Calculated properties

Ra2AcAgCu2O7 in Pmmm, compare: unasked | DFT (LDA) | calculated band gap in LDA: 0.00 eV
Cl3CsPd in Ibam, no. 72 | r2SCAN+rVV10 | net moment: 0.00 μB/atom
BCaHSi in P3m1, no. 156 | DFT (PBE) | volume: 13.0 Å³/atom
Fe2Mn2O9Sr4 in I4mm, no. 107 | DFT (r2SCAN) | energy of formation: -2.40 eV/atom